Calculated properties

Crystal; Symmetry; Theory; Electronic density of states near the Fermi level (within about 0.2 eV) [states/eV per atom]
Si2GeSn; P3m1; PBEsol; 0.120